With DFT-r2SCAN, we obtain for rhombohedral BaO2Pd (R-3) a net moment of 0.0 μB/atom.

Calculations on trigonal BaSe4SnZn (P3_1) with DFT-r2SCAN yield a net moment of 0.0 μB/atom.

With r2SCAN+U, we obtain for monoclinic Cu3NiO6 (P2_1/c) a net moment of 0.0 μB/atom.

Calculations on Ni2Pd4In (Cmmm) with DFT-PBEsol (remark: the magnetic order is undecided) yield a net moment of 0.0 μB/atom.

Calculations on hexagonal Au2BiSi3 (P6_3/mmc) with DFT-r2SCAN yield a net moment of 0.0 μB/atom.

Calculations on Ti3RuGa2Ge3 (Pnma) with DFT-r2SCAN yield a net moment of 0.0 μB/atom.

With r2SCAN+rVV10, we obtain for triclinic ordered GeSe0.75S0.25 (P-1) a net moment of 0.0 μB/atom.

Calculations on rhombohedral Be5CaP4 (R3m) with DFT-r2SCAN yield a net moment of 0.0 μB/atom.

Calculations on rhombohedral BiOY (R-3m) with r2SCAN+rVV10 yield a net moment of 0.0 μB/atom.

Calculations on monoclinic LaMgN3Ti (C2/c) with DFT-r2SCAN yield a net moment of 0.0 μB/atom.

With r2SCAN+rVV10, we obtain for orthorhombic AsSbZr (Pnma) a net moment of 0.0 μB/atom.

With DFT-r2SCAN, we obtain for monoclinic GaO4Sc2 (C2/m) a net moment of 0.0 μB/atom.

With DFT-r2SCAN, we obtain for tetragonal Lu2OsReRu8Sn5Ta3 (I-4m2) a net moment of 0.0 μB/atom.

With r2SCAN+rVV10, we obtain for hexagonal CoS6TiW2 (P6_3) a net moment of 0.0 μB/atom.

With DFT-r2SCAN, we obtain for monoclinic In4N5Y (P2_1) a net moment of 0.0 μB/atom.

Calculations on triclinic VAsO5 (vanadyl arsenate) (P1) with DFT-r2SCAN yield a net moment of 0.0 μB/atom.

With r2SCAN+rVV10, we obtain for anti-Ruddlesden-Popper Ca4OSb2 a net moment of 0.0 μB/atom.

With DFT-r2SCAN, we obtain for trigonal NO2Ta2 (P-3) a net moment of 0.0 μB/atom.

With DFT-r2SCAN, we obtain for orthorhombic cobalt monophosphide a net moment of 0.1 μB/atom.

Calculations on Lu2MgSnO6 (P21/c) with DFT-r2SCAN yield a net moment of 0.0 μB/atom.

Calculations on tetragonal Rh2S6SiZn (P4_12_12) with r2SCAN+rVV10 yield a net moment of 0.0 μB/atom.

Calculations on orthorhombic LiN4Nb2Ta (Pnn2) with DFT-r2SCAN yield a net moment of 0.0 μB/atom.

Calculations on MnP-type molybdenum monoarsenide (Pnma) with r2SCAN+rVV10 yield a net moment of 0.0 μB/atom.

With r2SCAN+U, we obtain for monoclinic AlO4V2 (Cm) a net moment of 0.0 μB/atom.

With rev-vdW-DF2, we obtain for orthorhombic PdS3Si (Pmma) a net moment of 0.0 μB/atom.

Calculations on Th2Rh2Ga (Immm) with DFT-r2SCAN yield a net moment of 0.0 μB/atom.

With DFT-r2SCAN, we obtain for Ra2BiAlO6 (Fm-3m) a net moment of 0.0 μB/atom.

Calculations on Co5Pd3 (R-3m) with DFT-r2SCAN (remark: the magnetic order is undecided) yield a net moment of 1.3 μB/atom.

With DFT-r2SCAN, we obtain for MgS (P42/mmc) a net moment of 0.0 μB/atom.

With r2SCAN+rVV10, we obtain for RuPd3P5 (Cc) a net moment of 0.0 μB/atom.

Calculations on tetragonal GaO6Ti3 (I-42d) with r2SCAN+U yield a net moment of 0.0 μB/atom.

Calculations on orthorhombic CoNi2W (Pmmn) with DFT-r2SCAN yield a net moment of 0.0 μB/atom.